DFT results

An In atom (bonded to 4 O; to 5 O without the defect; 2.36 Å from the defect) at an O vacancy holding one H (charge -1; as H on metal; the missing O was bonded to 2 In and 2 Ga; nearest metals Ga at 2.1 Å, In at 2.4 Å, Ga at 2.4 Å, In at 2.8 Å and In at 3.2 Å) in amorphous InGaZnO4 (cooled at 270 K/ps) was studied in DFT-r2SCAN (remark: not checked against measurements; a learned potential made the glass; it may ionize in a larger cell; metals trap two of the electrons, and in HSE06 such forms are almost never as stable as charge +1; includes a lasting rearrangement of the glass; without the cell's charged background, about 0.2 eV higher per unit of positive charge; with the core hole its sign may differ), where its initial-state In 1s core-level binding energy shift relative to the In average in the defect-free film equals 0.43 eV and its initial-state contribution to the In 1s binding energy shift, referenced to the same atom with no defect present equals 0.24 eV.